## AcCeK2Te4 (P2/m)
r2SCAN+rVV10 results
sizes of spin moments (with spin-orbit coupling, Ce): 1.04 μB

## CuO8Ta2Zn2 (C2/c)
r2SCAN results
sizes of spin moments (with spin-orbit coupling, Cu): 0.71 μB
net spin moment (with spin-orbit coupling): 1.00 μB per formula unit

## FeMo2Pt (P4/mmm)
r2SCAN results
sizes of spin moments (with spin-orbit coupling, Fe): 2.23 μB

## PdVTe6 (P-1)
r2SCAN+rVV10 results
sizes of spin moments (with spin-orbit coupling, V): 1.79 μB

## Ir3Ni5 (Cmmm)
r2SCAN results
sizes of spin moments (with spin-orbit coupling, Ir): 0.13 μB
net spin moment (with spin-orbit coupling): 1.82 μB per formula unit

## Mn3PdPt12 (P4/mmm)
r2SCAN results
sizes of spin moments (with spin-orbit coupling, Mn): 4.06 μB

## Ag2Cl6MnTl (P1)
r2SCAN+U+rVV10 results
sizes of spin moments (with spin-orbit coupling, Ag): 0.21 μB
sizes of spin moments (with spin-orbit coupling, Mn): 4.46 μB
net spin moment (with spin-orbit coupling): 4.01 μB per formula unit

## RaAgAmSe3 (Cmcm)
r2SCAN+rVV10 results
sizes of spin moments (with spin-orbit coupling, Am): 5.81 μB
net spin moment (with spin-orbit coupling): 5.86 μB per formula unit